Computed values

Crystal, Symmetry, Case, Method, Remark, Result
LiCrSiO4, No. 74, -, r2SCAN+U, -, ΔHf -2.68 eV per atom
SrLaIn2As3, No. 156, (11-20) slab, r2SCAN, "on (11−20), N next to La and Sr, H to As and La", "r²SCAN barrier height ΔE‡ for dissociating adsorbed NH3 0.59 eV; r2SCAN transition-state energy for NH3 dissociation -0.35 eV; adsorption energy ΔE_ads of NH3 dissociated into neighboring fragments, calculated with r2SCAN -1.14 eV"
Na3Dy4Cu24PtO32, No. 8, -, r2SCAN+U, -, ΔHf -1.31 eV per atom
Li3Hf6N8, No. 164, -, r2SCAN, -, bulk modulus K 176 GPa
ordered In0.25Ga0.75Te, No. 6, -, r2SCAN+rVV10, -, ΔHf -0.42 eV per atom
BaSr2Be2O3Te2, No. 155, -, HSE06, -, calculated minimum direct band gap 3.40 eV; calculated band-gap energy (incl. SOC) 2.76 eV; crystallographic density Dx 4.45 g/cm^3; energy relative to competing phases 4 meV atom⁻¹
Ac3Cu4Si4, No. 115, (111) slab, r2SCAN, -, γ_surf 1.09 J/m²
CsTh2As3, P-3m1, -, r2SCAN+rVV10, -, crystallographic density Dx 6.97 g/cm^3; energy relative to competing phases 4 meV atom⁻¹; cohesive energy 5.09 eV per atom
La2AcAl2N3, I4/mmm, -, r2SCAN, -, crystallographic density Dx 6.57 g/cm^3; energy relative to competing phases 146 meV atom⁻¹; cohesive energy 5.25 eV per atom; electronic density of states at the Fermi level N(EF) 0.30 per eV per atom
NaCa7Ni15O20(PO6)(O2)7, Pm, -, r2SCAN+U, -, calculated bandgap energy 0.00 eV
Ca10(AsO4)6(O2), No. 147, (0001) slab, r2SCAN, -, ionization potential 5.03 eV
Ca2Pb2YInTe6, No. 12, (131) slab, r2SCAN, -, γ_surf 0.26 J/m²
NdSm2Ta3O12, No. 14, -, r2SCAN, 4f moments left out, net magnetic moment μ 0.00 μB per atom
CdZn2O3, Cmc21, (110) surface, r2SCAN, -, γ_surf 1.07 J/m²
magnesium telluride, No. 164, -, r2SCAN+rVV10, -, net magnetic moment μ 0.00 μB per atom
Hf15Pb6C10, P-3m1, -, r2SCAN, -, net magnetic moment μ 0.00 μB per atom